DFT results

## copper in Fm-3m, W_Cu + O_i defect complex, 108-site supercell, 1.90 Å apart, sharing 4 host neighbours, O beside 5 Cu
r²SCAN results
shortest O-Cu interatomic distance: 1.98 Å